{"formula": "Ba2Au6SiGe", "sg": "P4mm", "xc": "PBEsol", "DOS within ~0.4 eV of EF [states/eV per atom]": 0.419, "formation energy referenced to the P4/nmm phases of BaAu3Ge and BaAu3Si [meV atom⁻¹]": -1.428}
{"formula": "6H-perovskite NaBa3Ru2O9", "case": "Mn replacing Ru (Mn_Ru), site fraction 1/4", "xc": "r²SCAN+rVV10", "remark": "not the ground state; doubtful: it includes the strain energy of another functional's geometry", "substitution energy [eV]": -1.79}
{"formula": "In3Sn", "sg": "I4/mmm, #139", "case": "Ga replacing Sn (Ga_Sn), site fraction 1/8", "xc": "PBEsol", "remark": "doubtful", "DOS within ~0.4 eV of EF [states/eV per atom]": 0.410}
{"formula": "CoPt3Ni2(010) surface", "sg": "C2/m, #12", "case": "8.0 Å slab", "xc": "r2SCAN", "magnetization M [μB per atom]": 0.86}
{"formula": "MgCd3Zn2S6", "sg": "Cm, #8", "xc": "HSE06", "theoretical energy band gap [eV]": 2.71}
{"formula": "Zr3RhCu2Al3", "sg": "P-62m", "xc": "MACE-MPA-0 (machine-learned potential)", "elastic modulus C44 [GPa]": 73.12, "Poisson's ratio (Voigt–Reuss–Hill average)": 0.297}
{"formula": "Al4NP2As", "sg": "Pmm2, #25", "case": "neutral vacant P site (Va_P) (site 1 of 2), relative to the pure elements, supercell of 32 atoms", "xc": "vdW-DF", "remark": "doubtful: it includes the strain energy of another functional's geometry", "E_f [eV]": 3.35}
{"formula": "GaAlNP(110) surface", "sg": "Pmc21, #26", "case": "6.1 Å slab", "xc": "MACE-MPA-0 (machine-learned potential)", "surface energy γ [J/m2]": 0.66}